Computed values

- 4H-SiC(0001) surface with every top-layer Si capped by one H, after 9.2 H per nm² are exchanged for Cl, 0.98 nm² cell: r2SCAN+rVV10 (remark: a rebuilt layer, which a real surface needn't reach; from a provisional projection; on the hexagonally stacked one of this polytype's two terraces) initial mean ICOHP of intact Si–C backbonds, surface Si later bonded to 1 added Cl -7.02 eV, mean ICOHP per intact Si–C back bond in the modified surface, surface Si carrying 1 added Cl -7.09 eV